[PBEsol, harmonic] TbB2C2 (space group P4/mbm), element: Tb: Tb RMS thermal displacement per Cartesian direction at 298 K from PBEsol = 0.060 Å